Calculated properties

interstitial fluorine in a stack of a-HfO2 and a-SiO2 between (001)-oriented TiN electrodes, enriched by 1.7 O atoms per nm², 2.6 Å inside the electrode from interface 1 (with the amorphous HfO2), 8.6×10¹³ per cm²; DFT (PBEsol) (remark: one site in one model; another form of the defect shifts it differently; only its sign was checked against measurements); Δφbn (positive if EWF rises) 0.00 eV